Calculated properties

[harmonic transition-state theory on optB88-vdW//rev-vdW-DF2] H atom transfer from adsorbed (CH3)3CN to the Si-terminated (112) surface of tetragonal MoSi2, leaving CH3C(CH2)(CH3)N* (remark: the same calculation in rev-vdW-DF2 missed its lab check on barriers): log10 of the forward rate constant in s⁻¹ (200 °C) = -6.0, log10 of the forward rate constant in s⁻¹ (300 °C) = -2.7, log10 of the forward rate constant in s⁻¹ (400 °C) = -0.4
[harmonic transition-state theory on optB88-vdW//rev-vdW-DF2] reaction RuCp2* → Ru(cyclo[CCHCHCHCH])(Cp)* + H* on Ru(0001) precovered with 1.9 (Cp) per nm², 1.59 nm² surface supercell (remark: the same calculation in rev-vdW-DF2 missed its lab check on clean surfaces' barriers; may be too fast, as any rise to the separated fragments isn't counted): log10 of the forward rate constant in s⁻¹ (200 °C) = 12.7, log10 of the forward rate constant in s⁻¹ (300 °C) = 12.7, log10 of the forward rate constant in s⁻¹ (400 °C) = 12.7
[harmonic transition-state theory on RPBE//rev-vdW-DF2] dissociation of adsorbed HCOOH into adsorbed HCOO and H on Mo(321): log10 of the forward rate constant in s⁻¹ (200 °C) = 3.2, log10 of the forward rate constant in s⁻¹ (300 °C) = 4.9, log10 of the forward rate constant in s⁻¹ (400 °C) = 6.0, log10 of the backward rate constant in s⁻¹ (300 °C, per site at unit coverages) = -9.2, log10 of the reaction probability per collision from the gas (300 °C) = -3.3
[harmonic transition-state theory on rev-vdW-DF2] decomposition of adsorbed BOC(CH3)(CHC(CH3)(O)) to adsorbed acetylacetonate and adsorbed atomic boron on the (111) surface of copper, acac: acetylacetonate (remark: this method missed its lab check on barriers): log10 of the forward rate constant in s⁻¹ (200 °C) = -9.2, log10 of the forward rate constant in s⁻¹ (300 °C) = -5.4, log10 of the forward rate constant in s⁻¹ (400 °C) = -2.7, log10 of the backward rate constant in s⁻¹ (300 °C, per site at unit coverages) = 9.9
[harmonic transition-state theory on RPBE//rev-vdW-DF2] c-[CH(O)CHCH2CH2CHCH]* + O* → c-[CH(O)CHCH2CHCHCH]* + OH* on Ir(111) (remark: a lower path, on which other bonds change too, may exist): log10 of the forward rate constant in s⁻¹ (200 °C, per site at unit coverages) = 1.6, log10 of the forward rate constant in s⁻¹ (300 °C, per site at unit coverages) = 3.6, log10 of the forward rate constant in s⁻¹ (400 °C, per site at unit coverages) = 5.1, log10 of the backward rate constant in s⁻¹ (300 °C, per site at unit coverages) = 0.3
[harmonic transition-state theory on RPBE//rev-vdW-DF2] the reaction SiICH2CHCH2* → CH2CHCH2* + SiI* on Si-terminated IrSi(011) (axes b < a < c): log10 of the forward rate constant in s⁻¹ (200 °C) = 3.5, log10 of the forward rate constant in s⁻¹ (300 °C) = 5.3, log10 of the forward rate constant in s⁻¹ (400 °C) = 6.6
[harmonic transition-state theory on r2SCAN+rVV10//rev-vdW-DF2] reaction Ni(EtCp)* → Ni(cyclo[C(CHCH3)CHCHCHCH])* + H* on Ni(111) (remark: the same calculation in rev-vdW-DF2 missed its lab check on barriers): log10 of the forward rate constant in s⁻¹ (200 °C) = 5.2, log10 of the forward rate constant in s⁻¹ (300 °C) = 6.5, log10 of the forward rate constant in s⁻¹ (400 °C) = 7.4, log10 of the backward rate constant in s⁻¹ (300 °C, per site at unit coverages) = 5.9
[harmonic transition-state theory on rev-vdW-DF2] SiH3SiH2* → SiH3* + SiH2* step on the Si-terminated ZrSi2(021) slab (bulk axes ordered c < a < b) (remark: this method missed its lab check on barriers): log10 of the forward rate constant in s⁻¹ (200 °C) = 7.9, log10 of the forward rate constant in s⁻¹ (300 °C) = 8.7, log10 of the forward rate constant in s⁻¹ (400 °C) = 9.3, log10 of the backward rate constant in s⁻¹ (300 °C, per site at unit coverages) = 2.5